| formula | space group | system | functional | remark | result |
|---|---|---|---|---|---|
| PtS | P42/m | Ni substituting for Pt (site 3 of 3), 1 in 16 | DFT-r2SCAN | - | length of lattice vector a 6.435 angstrom; unit-cell parameter c 6.588 angstrom; mean dopant–neighbour distance over the 4 closest atoms 2.266 angstrom; ΔV_atom/V_atom -0.887 % |
| Au3Se4Ta | P-43m | - | DFT-PBEsol | doubtful | one-third of the trace of the high-frequency dielectric tensor 8.703; long-wavelength index of refraction (isotropic average) 2.950 |
| Ag7InSn2 | C2/m | - | GAM | - | heat of formation -0.05 eV atom⁻¹ |
| keithconnite (Pd20Te7) | - | point defect Ga_Pd (site 1 of 4), 1 out of 20 | DFT-HSE06 | - | density of states within about 0.4 eV of the Fermi energy 0.316 states/eV per atom |
| Ba3O2P2Se6 | P-3m1 | - | DFT-r2SCAN | - | elastic constant C44 14.94 GPa; polycrystalline Poisson's ratio ν (Hill average) 0.326; longitudinal sound speed in the polycrystalline material 3.220 km s⁻¹; transverse wave speed cT in a polycrystalline solid 1.635 km s⁻¹; elastic-constant Debye temperature TD 179.5 K |
| GaLaPd4 | Cmmm | point defect Sn_Ga, 25% Sn substitution | r2SCAN+D3(BJ)-ATM | - | density of states within about 0.4 eV of the Fermi energy 0.362 states/eV per atom |
| Mg4Sn3 | Immm | (100) facet, thickness t = 6.5 Å | HSEsol | - | E_vac − EF 3.87 eV |
| Ba3CaN2Sb2Zn2 | Pm | - | DFT-HSE06 | - | mixing energy relative to Ca2ZnNSb and Ba2ZnNSb in the P21/m structure 14.94 meV per atom |
| chalcopyrite CdGeP2 | I-42d | V substituting for Cd, 25% V | DFT-PBEsol | - | total magnetization of the cell 2.958 Bohr magnetons; highest spin magnetic moment among all atomic sites 1.964 Bohr magnetons |
| GaInS3 | P61 | point defect Mo_Ga, 1 out of 6 | PBEsol+DMFT | - | maximum dynamically screened moment of a d shell in the paramagnetic state 1.056 Bohr magnetons; max. instantaneous d moment 1.849 Bohr magnetons |
| AsAuTe | C2/m | (100) facet, thickness t = 11.5 Å | DFT-r2SCAN | - | density of states within about 0.2 eV of the Fermi energy 0.137 states/eV per atom |
| AlMn2Ti | P4/mmm | neutral point defect Ti_Al, 32-atom supercell | DFT-PBEsol | - | density of states within about 0.4 eV of the Fermi energy 0.797 states/eV per atom; near-EF spin polarization -52.83 %; total magnetization of the cell 21.39 Bohr magnetons; highest spin magnetic moment among all atomic sites 1.681 Bohr magnetons |
| As4Ga3In | Pm | point defect Hg_Ga (site 1 of 3), 1 out of 12 | DFT-r2SCAN | - | energy of substitution 1.62 eV |
| Y3Pd2Al | P4/mmm | (110) surface, 9.8 Å film | PET-OMAD-S (machine-learned potential) | - | surface energy σ 1.03 J m⁻² |
| dirhodium trioxide(II) | - | (100) facet, thickness t = 7.2 Å | r2SCAN+SOC | - | EA 4.01 eV |
| ZrTi3Zn8 | P3m1 | - | DFT-r2SCAN | - | density of states within about 0.4 eV of the Fermi energy 0.438 states/eV per atom; near-EF spin polarization -7.13 %; highest spin magnetic moment among all atomic sites 1.436 Bohr magnetons |